## triclinic PtW7O24 (#2)
r2SCAN+U results
largest atomic moment: 0.57 μB
magnetisation: 0.00 T
lead of parallel spins over the best other order: -7 meV per magnetic atom